First-principles data

crystal	case	functional	remark	energy relative to the main interface site (as an interstitial, in the interface) [eV]	energy relative to the main interface site (as an interstitial, in the interior of Ti5Si3) [eV]	energy relative to the main interface site (in place of Si, in the interior of Ti5Si3) [eV]
N in place of Si at the interface of Ti5Si3(0001) on Si(111)	1.95×10¹⁴ per cm²	DFT-r2SCAN	another sort of site lies lower; the contact is strongly strained; a lone dopant may differ; an idealized interface; this method failed its lab check	-0.88	-1.21	3.82